1. Sr<sub>3</sub>PtBi<sub>2</sub> [Pnma]: r2SCAN+rVV10 formation energy per atom -1.0 eV/atom
2. TlCaRhF<sub>6</sub> [Imma]: r²SCAN formation energy per atom -2.6 eV/atom
3. V<sub>5</sub>RhPd<sub>4</sub> [P4/mmm]: r²SCAN formation energy per atom -0.3 eV/atom
4. Ba<sub>2</sub>SrRe<sub>2</sub>N<sub>6</sub> [C2/m]: r²SCAN formation energy per atom -0.8 eV/atom
5. CrMnRuGe [F-43m]: r²SCAN formation energy per atom -0.3 eV/atom
6. TlHS4 [P-1]: r2SCAN+rVV10 formation energy per atom -0.1 eV/atom
7. CdPuF6 [Fm-3m]: r²SCAN formation energy per atom -3.3 eV/atom
8. PbPaF<sub>6</sub> [Fm-3m]: r²SCAN formation energy per atom -3.5 eV/atom
9. CaLa8Ru4 [C2/m]: r²SCAN formation energy per atom -0.2 eV/atom
10. NaLiSnF<sub>6</sub> [P-31c]: r²SCAN formation energy per atom -2.9 eV/atom
11. Pd<sub>3</sub>AuZn<sub>6</sub> [P2<sub>1</sub>/m]: r²SCAN formation energy per atom -0.4 eV/atom
12. Y<sub>4</sub>Ni<sub>2</sub>Ru [C2/m]: r²SCAN formation energy per atom -0.3 eV/atom
13. Rb2CuBrF6 [I4/mmm]: r²SCAN formation energy per atom -2.0 eV/atom
14. LaAuGe [P63/mmc]: r²SCAN formation energy per atom -1.0 eV/atom
15. Ni<sub>3</sub>Sn<sub>2</sub> [Pnma]: r²SCAN formation energy per atom -0.2 eV/atom [observed: Ni3Sn2 (phase not stated): formation enthalpy -156 kJ/mol (298 K)]
16. K2InTiBr6 [P-1]: r2SCAN+U+rVV10 formation energy per atom -1.5 eV/atom